First-principles data

| Crystal | Symmetry | Theory | Energy above hull [meV/atom] | Density [g/cm³] | Formation energy with spin-orbit coupling [eV/atom] |
|---|---|---|---|---|---|
| Zr₂At₅Cl | Amm2 | r²SCAN+rVV10 | 13 | 6.64 | -0.920 |